| compound | case | method | remark | stable charge q between the valence and conduction band edges of a-In2O3 [e] |
|---|---|---|---|---|
| O-vacancy complex with 2 N in place of 2 neighboring O, near the interface between amorphous HfO2 and the amorphous In2O3 beneath it | 5.4 Å into the a-HfO2 from interface 1 | r²SCAN | one site in one model; shallow levels aren't counted; involves a charge at which two N have bonded as N2 or its anion; the defect moves or rebonds away from this site | 6 |